Calculated properties

## α-cristobalite SiO2(101) surface with 4.9 single silanol groups per nm², band of the bend of CH bonded to two C and Ru (the 6th highest in wavenumber of 8 such; one mode per cell) at the reacting site after the step Ru(chd)(CO)3 → Ru(chd)(CO)2* + CO (chd = 1,3-cyclohexadiene), lateral cell size 1.6 nm²
rev-vdW-DF2 results
remark: such values missed their lab check in r2SCAN+rVV10; the product may have lower forms
harmonic frequency ω: 943 cm^-1

## aqueous-phase Si-H bond rupture in the silicon model Si(SiH3)2F-H by H3O⁺-driven acid hydrolysis, 3 added explicit waters, c(etchant) = 1 mol/L, along the associative path
DLPNO-CCSD(T)/CBS//B3LYP-D4 plus ωB97M-V/SMD solvation results
remark: this method missed its lab check; no saddle was found, so a constrained structure stands in for it; probably too high, as the hydronium must stay beside the bond
ΔG_TS1 relative to the sum of the isolated reactants (Si–O bond making, T = 25 °C): 75.8 kJ/mol

## a-InGaO (In:Ga = 1:2), O atom (bonded to 3 In and 1 Ga; 2.77 Å from the defect) at an O vacancy holding one H (charge +1; as H on metal; the missing O was bonded to 2 Ga; nearest metals Ga at 1.8 Å, Ga at 2.0 Å, Ga at 2.7 Å, In at 3.3 Å and In at 3.6 Å)
DFT (r2SCAN) results
remark: not checked against measurements; a learned potential made the glass; without the cell's charged background, about 0.2 eV higher per unit of positive charge; with the core hole its sign may differ
O 1s binding energy shift without final-state effects, relative to the O average in the defect-free film: 0.68 eV
initial-state contribution to the O 1s binding energy shift, referenced to the same atom with no defect present: 0.10 eV

## vanadium nitride (P-6m2), chlorine trapped by the vanadium vacancy
DFT (r2SCAN) results
remark: not checked against measurements; the lowest interstitial has a host atom off its site, which may take a high barrier to reach; in the undisturbed crystal it would dissolve less, bind to vacancies much more strongly and perhaps move faster; the small cell strains the interstitial, raising its energy
base-10 logarithm of the number of vacancies per host atom needed to bind half of the chlorine atoms at 100 °C: -49.0
base-10 logarithm of the number of vacancies per host atom needed to bind half of the chlorine atoms at 400 °C: -27.5
base-10 logarithm of the number of vacancies per host atom needed to bind half of the chlorine atoms at 800 °C: -17.5

## silicon carbide (P63mc), interstitial Li at the core of the basal 90° Shockley partial dislocation with C core atoms, 4H polytype, Burgers vector 1/3⟨1-100⟩, line along ⟨11-20⟩, glide plane (0001), core structure: glide set, with the double-period reconstruction, one defect per 12.3 Å of line
HSE06 on r²SCAN geometries results
remark: not checked against measurements
most stable charge state at the dislocation core with the Fermi level at mid-gap: 1 e
ground-state charge of the defect in bulk material away from the dislocation, E_F at the middle of the band gap: 1 e
Fermi level above the bulk VBM at which the defect at the core changes between charge states +1 and -1: 2.60 eV

## OsAl (Pm-3m), vacancy-mediated Na diffusion, substitutional on the Al site, paired with V_Al
DFT (r2SCAN) results
Bader atomic charge of sodium in the transition-state configuration: 0.71 e
Na magnetic moment at the saddle point: 0 Bohr magnetons
relaxation volume at the saddle point: 8.3 Å³
d_min(Na-Al) at the TS: 2.42 angstrom
d_min(Na-Os) at the TS: 2.66 angstrom

## the aqueous oxidation of the Si-Si bond of Si(SiH3)2F-SiH3 (a cluster model of silicon) by H2O2 with F⁻, 3 further explicit waters, etchant at 1 mol/L, its parts already together, multistep oxidation
B3LYP-D4/C-PCM results
remark: this method missed its lab check
Gibbs free energy increase at 25 °C between the two points that define the ωB97M-V barrier: 33.3 kJ/mol

## ruthenium monosilicide (Pm-3m), vacancy-mediated Mo diffusion, substitutional on the Ru site, paired with a Ru vacancy, chemical potentials limited by the elemental phases or spontaneous vacancy formation, competing compounds neglected
optB86b-vdW on r²SCAN geometries results
remark: the same calculation in r2SCAN missed its lab check; may not be converged with the cell's size; an upper bound; diffusion in real samples may be far faster
activation energy of diffusion with equilibrium vacancies, Ru-rich: 4.78 eV
activation energy of diffusion with equilibrium vacancies, Si-rich: 4.18 eV

## SiO2 on Si0.75Ge0.25(001) pseudomorphic to Si, Si dangling bond (backed by two Si and one Ge, a centre of the Pb family) near the interface, 0.9 Å into the Si0.75Ge0.25 from interface 1, total charge 0, reaction: Si• + H2S → Si-SH + H
r²SCAN+rVV10 results
remark: one path at one site in one model; the released atom ends up bonded, not free; not checked against measurements
energy of the initial state with respect to the neutral dangling bond plus free H2S: 0.05 eV
TS energy referenced to the separated reactants, neutral dangling bond and gas-phase H2S: 0.48 eV
E_FS − E(DB⁰) − E(H2S, gas): -0.44 eV

## hydroxylated α-Al2O3(0001), with 15.3 bridging OH per nm², then modified (OH replaced by Cl: 0.7 per nm²), recoil ejection of Cl from the surface, kick along the outward normal to the Cl atom, which has 1 Cl-Al bond to the surface and is outermost, 1.37 nm² cell at 0 K, one trajectory after a recoil of 6.358 eV
r²SCAN molecular dynamics results
backward pull on the Cl atom 8.8 fs into the trajectory: 0.75 eV/Å
backward pull on the Cl atom 17.8 fs into the trajectory: 0.94 eV/Å
backward pull on the Cl atom 26.8 fs into the trajectory: 0.97 eV/Å
backward pull on the Cl atom 37.3 fs into the trajectory: 0.94 eV/Å
backward pull on the Cl atom 46.3 fs into the trajectory: 0.85 eV/Å
backward pull on the Cl atom 56.8 fs into the trajectory: 0.74 eV/Å

## Ru(0001), with a quarter layer of O in hcp hollows (2×2), band of the antisymmetric In-C stretch of CH3 bonded to In (one mode per cell) at the reacting site after the step InMe3 → InMe2* + Me*, lateral cell size 1.0 nm²
rev-vdW-DF2 results
remark: such values missed their lab check in r2SCAN+rVV10; the product may have lower forms
harmonic frequency ω: 528 cm^-1

## gas-phase dissociation Co(CO)(NO)(thf)⁻ (in loosely held pieces) → Co(CO)(thf) + NO⁻, thf: tetrahydrofuran
ωB97M-V//ωB97X-D3(BJ) results
remark: not checked against measurements; spin-contaminated
dissociation energy D_0: 2.34 eV

## the aqueous equilibrium [Zr(OH)4(H2O)2] + C4H6O4 ⇌ [Zr(C4H4O4)(OH)2(H2O)2] + 2 H2O, ligand, in any protonation state: succinate
PBE0-D3(BJ)/SMD//B3LYP-D4 with 12 explicit outer waters results
remark: not checked against measurements, and ωB97M-V/SMD's mean absolute error on binding constants is 2.5 log units
log10(K_eq) at T = 25 °C: 5.1

## pristine (110) face of RuO2, ordered monolayer of the phosphonic acid C12H27O3P (R-PO(OH)2 → RPO3H* + H*, R = dodecyl, H* on a surface anion), grafting density 5.1 molecules/nm², 2 per simulation cell
BEEF-vdW on rev-vdW-DF2 geometries results
remark: this kind of calculation missed its lab check; r2SCAN+rVV10's magnetism here may be an artefact; such changes were mostly too negative; not every molecule is bonded to the surface; protons moved, so the layer isn't quite the equation's product; without spin, though the layer may be magnetic
coating-induced work function change: -0.61 eV

## β-silicon nitride, Ti incorporated on the Si sublattice adjacent to antisite Si on the N sublattice, charge +3, spin 1, on the N site with 3 Si at a mean 1.74 Å, about Cs symmetry, nucleus: Si with 4 N at 1.72 to 1.80 Å, 3.67 Å from the atom with the most spin, mean of 2 alike
hybrid DFT (HSE06) results
remark: the isotropic part lacks core polarization
A_iso(²⁹Si): -2.76 MHz
anisotropic ²⁹Si hyperfine constant b (A∥ = a + 2b): -0.42 MHz

## gold (100) surface, bare before adsorption, with 11.9 × 10¹⁴ F atoms/cm² adsorbed, reaction 1/2 F2(g) → F(surface), lateral cell area of 1.34 nm²
r²SCAN+rVV10 results
remark: this method missed its lab check; a rebuilt layer, which a real surface needn't reach
mean energy change of the reaction on going from zero to this coverage: -1.92 eV
average reaction energy from 8.9 per nm² to this coverage: -1.73 eV

## clean Al(111) + 14.5 F/nm², recoil ejection of AlF from the surface, outward-normal kick to the whole AlF group, 1 Al-Al and 4 Al-F bonds to the surface, Al 1.46 Å below the highest atom, 0.83 nm² cell, 0 K, one trajectory, 8.315 eV recoil
r²SCAN molecular dynamics results
potential energy change at 9 fs: 1.56 eV
potential energy change at 20.97 fs: 4.14 eV
potential energy change at 34.83 fs: 4.77 eV
potential energy change at 55.68 fs: 4.89 eV
potential energy change at 79.76 fs: 5.49 eV
potential energy change at 105.59 fs: 5.28 eV

## ALD surface step MoO2Br2* + B* → MoO2Br* + BBr* on Mo(321) with 16.2 nm⁻² of preadsorbed B, simulation cell of 1.11 nm² in the surface plane
r²SCAN+rVV10//rev-vdW-DF2 results
remark: the same calculation in rev-vdW-DF2 missed its lab check on clean surfaces' barriers; it may split as it lands; the search may have missed a lower arrangement of the layer
activation barrier with respect to the separately adsorbed reactants: 1.17 eV

## an extra In atom in amorphous Ti38B25N37, relaxed from the largest voids, mean over sites
DFT (r2SCAN) results
remark: a learned potential made the glass
QTAIM charge of In at the saddle point of the hop with the smallest migration barrier: 0.50 e
atoms-in-molecules (AIM) volume of In at the saddle of the easiest diffusion jump: 18.8 Å³
on-site magnetic moment of indium at the saddle point of the lowest-activation-energy hop: 0 Bohr magnetons
distance from In to its nearest atom at the easiest hop's saddle: 2.23 angstrom

## hydroxylated hexagonal La2O3(0001), with 10.0 OH per nm², band of the bend of OH bonded to Hf and two La (the 2nd highest in wavenumber of 4 such; one mode per cell) at the reacting site after the step O-HfCl3* + H2O → O-HfCl2(OH)* + HCl (earlier: HfCl4 binds at O-H and loses Cl as HCl), 1.2 nm² cell
r²SCAN+rVV10 results
remark: such values missed their lab check in r2SCAN+rVV10; one of several forms of this termination; the product may have lower forms
harmonic frequency ω: 789 cm^-1
harmonic band position after H → D exchange: 577 cm^-1

## a-GaZnO (Ga:Zn = 2:1), O atom (bonded to 3 Ga at 1.85 to 1.97 Å) (the higher in coupling of 2 such), non-defective cell, melt-quench realization 3
LAK on r²SCAN geometries results
remark: such values missed their lab check; a learned potential made the glass
¹⁷O quadrupole coupling constant (C_Q): 5.09 MHz

## ferroelectric orthorhombic hafnium oxide, Si incorporated on the Hf sublattice, net magnetization 1 μB (q = -1), 0 μB (q = -2)
DFT (r2SCAN) results
remark: such barriers missed their lab check, and real ones can be far lower
classical electron capture barrier at charge -1 from the configuration coordinate diagram: 0.05 eV
Marcus barrier for electron capture in charge state -1: 0.06 eV
hole capture barrier E_b (classical, CCD, initial charge state q = -2): 1.91 eV
hole capture barrier from Marcus theory (initial charge state -2): 2.44 eV

## HZO (Pc), H interstitial defect adjacent to C incorporated on the O sublattice, at an O site coordinated by 2 Hf and 2 Zr (mean distance 2.19 Å), magnetic moment 1 μB in charge state -2 and 0 μB in charge state -3, metastable configuration in charge state -2
r²SCAN + one-dimensional multiphonon theory with HSE06 coupling results
remark: one charge is never the lowest (negative U); the host also self-traps holes; from an extrapolated curve; other routes probably dominate; such values missed their lab check badly, and real capture can be far faster
hole trapping cross-section at 300 K, direct multiphonon mechanism, trap charge -3 before capture: 6.7e-20 cm²

## diamond-cubic germanium, substitutional C impurity adjacent to a substitutional Bi impurity, at the measured lattice, charge 0, spin 1/2, about C3v symmetry, nucleus: Ge with 4 Ge at 2.45 Å, 10.5 Å from the atom with the most spin, mean of 3 alike
hybrid DFT (HSE06) results
integrated spin magnetization in the atom's Voronoi volume: 0.008 electrons
integrated s spin density inside the atomic PAW sphere: 0.002 electrons
integrated p spin density inside the atomic PAW sphere: 0.002 electrons

## chlorine-on-oxygen substitutional defect in amorphous indium-gallium-zinc oxide (In:Ga:Zn molar ratio of 5:1:6), n-type limit (E_F at the CBM), references ½Cl2 and ½O2
HISS results
remark: a learned potential made the glass; not checked against measurements; the sites that gave a value needn't be typical; some sites trap no further electrons; some of its traps are shallow in r2SCAN, and may ionise in a larger cell
standard deviation of the site-dependent formation energy for the charge state q = -1: 0.43 eV

## a-GaZnO (Ga:Zn = 1:1), O atom (neighbours Ga at 1.88 Å (which has 4 O), Zn at 1.95 Å (4 O), Zn at 2.08 Å (4 O), Zn at 2.14 Å (4 O); 2.4 Å from the defect) at interstitial H (charge -1; as H on metal; nearest metals Zn at 1.6 Å, Zn at 1.8 Å, Ga at 3.1 Å, Ga at 3.1 Å and Zn at 3.3 Å)
HSE06 on r²SCAN geometries results
remark: such values missed their lab check; a learned potential made the glass; usually not the lowest form at this charge
¹⁷O quadrupole coupling constant (C_Q): 3.65 MHz
EFG asymmetry parameter η: 0.56

## O vacancy with added NH near the interface of SiO2 on the polar faces of 4H-SiC, 0.9 Å into a-SiO2 from interface 1 (a-SiO2 on Si-face (0001) 4H-SiC)
DFT (r2SCAN) results
remark: one site in one model; not checked against measurements
passivation reaction energy (negative if exothermic) exchanging atoms with N2 molecules and H2 molecules (Fermi level at mid-gap of 4H-SiC): -2.70 eV
passivation reaction energy (negative if exothermic) from NH3, releasing H2 (Fermi level at mid-gap of 4H-SiC): -1.71 eV

## the aqueous cleavage of the Si-O bond of Si(OSiH3)3-OH (a cluster model of SiO2) by water (helped by H2SO4), 3 further explicit waters, etchant at 1 mol/L, its parts already together, associative path
PBE0-D3(BJ)/SMD//B3LYP-D4 results
remark: this method missed its lab check
activation free energy at 25 °C (largest rise from the reactants or any earlier minimum): 80.1 kJ/mol
common logarithm of the transition-state theory (TST) rate per bond per second with 1 molar pre-associated etchant at 25 °C: -1.2

## IrO2/o-Hf0.5Zr0.5O2/IrO2 stack in short circuit ((001)-oriented Pca2_1 film, O-terminated (100) electrodes), 8 cation planes thick, ordered alloy, rutile IrO2 strained to fit the film, abrupt single-domain model, polarization counted from cubic fluorite, with 1/2 O removed for each outermost cation at its top interface, polarized away from the top interface, planes counted from the interface that the polarization points away from
r²SCAN+rVV10 results
remark: not checked against measurements
cation ⟨q_Bader⟩ in cation layer 1: 2.60 e
cation ⟨q_Bader⟩ in cation layer 2: 2.66 e
cation ⟨q_Bader⟩ in cation layer 3: 2.67 e
cation ⟨q_Bader⟩ in cation layer 4: 2.67 e
cation ⟨q_Bader⟩ in cation layer 5: 2.67 e
cation ⟨q_Bader⟩ in cation layer 6: 2.67 e

## Y–O bond cleavage in Y(OH)2(H2O)-OY(OH)2(H2O) (a cluster model of Y2O3) by F⁻ in aqueous solution, 3 added explicit waters, c(etchant) = 1 mol/L, via initial addition of the new group to the metal
LC-ωPBE-D3(BJ)/SMD//B3LYP-D4 results
remark: this method missed its lab check; the change with temperature is unreliable; rough, as its top isn't a saddle; the metal has fewer neighbors than in many solids, so may react far more easily than its film; the metal may hold too few waters; ωB97M-V's barriers on metals are below measured ones; forms with a further bridge, which can be much lower, were left out
log10 of the reaction rate per bond in 1/s from the Eyring equation at 80 °C with 1 M etchant: 8.9

## O interstitial near where Al2SiO5 meets the (0001) face of GaN, 5.4 Å into the GaN from interface 2, the N face, (000-1), of GaN against Al2SiO5, bonded to 4 Ga at charge +2, bonded to 3 Ga at charge -2
hybrid DFT (HSE06) results
remark: one site in one model; this method missed its lab check
effective correlation energy U for defect charge q = -1: -1.45 eV

## vitreous GeSe2, reaction Se-Se + CH3OH → Se-OCH3 + H-Se of one molecule with one Se-Se bond, single bond picked as typical, 2.34 Å, attacked Se with Se/Ge neighbour counts 1/1, leaving Se with Se/Ge counts 1/1, angle 98° to the bond
rev-vdW-DF2 on r²SCAN+rVV10 geometries results
remark: the same calculation in r2SCAN+rVV10 missed its lab check on reaction energies; a learned potential made the glass; counted from a lower form of the glass
overall reaction energy from the free gas molecule and guest-free glass to the product (negative if downhill): 0.99 eV